- yttrium cobalt phosphide YCoP$_{2}$ [I$\bar{4}$m2, #119]: LDA volume 15.7 Å³ per atom
- Cs$_{2}$Sb$_{2}$STe$_{2}$Se [P1, #1]: AM05 volume 43.7 Å³ per atom
- TaV intermetallic [P4/nmm, #129], 2 + 2 superlattice: vdW-DF3-opt2 volume 15.5 Å³ per atom
- In$_{3}$P$_{2}$Bi [I$\bar{4}$m2, #119]: TM volume 29.1 Å³ per atom
- LiZrPtIn intermetallic [F$\bar{4}$3m, #216], +2% biaxial strain in the (001) plane: vdW-DF3-opt2 volume 17.5 Å³ per atom
- Cd$_{4}$MgS$_{4}$Se [R3m, #160], +2.4% biaxial strain in the (11-20) plane: PBEsol+D3 volume 24.7 Å³ per atom
- W$_{3}$MoS$_{5}$Se$_{3}$ [P3m1, #156], -0.8% uniaxial strain along [11-20]: rVV10 volume 19.5 Å³ per atom
- HgZn$_{3}$STe$_{3}$ [P3m1, #156]: PBEsol volume 27.2 Å³ per atom
- InGa3AlAs5 [Imm2]: PBEsol volume 23.7 Å³ per atom
- magnesium silver lead sulfide MgAg$_{2}$PbS$_{4}$ [P$\bar{4}$2m, #111]: mBEEF volume 24.9 Å³ per atom
- Pt$_{5}$Ni intermetallic [Amm2, #38]: r2SCAN (remark: doubtful) volume 14.8 Å³ per atom
- Ga2 In2 S2 Se1 Te1 [No. 8]: rVV10 volume 28.4 Å³ per atom